DFT results

## Zn2NaK3Se4 in Cm, #8
DFT (PBEsol) results
formation energy per atom: -0.99 eV atom⁻¹

## AlCo in P4/mmm, #123
DFT (PBEsol) results
density of states N(E) averaged over approximately E_F ± 0.2 eV: 0.470 states/eV per atom
average Fermi velocity: 2.933 10⁵ m/s
Drude ħω_p (rms average over x, y and z): 4.029 eV
bulk resistivity × MFP, directional mean: 17.06 10⁻¹⁶ Ω m²
ħω_p,ab: 4.018 eV
bulk resistivity × MFP, basal plane: 17.22 10⁻¹⁶ Ω m²

## Cu3Ni in Fm-3m, on the lattice of Cu3Al
DFT-LDA results
magnetic moment per atom: 0.00 μB per atom

## Tl2ZrCl4IBr in Cm
GLLB-SC results
theoretical minimum direct energy gap: 4.482 eV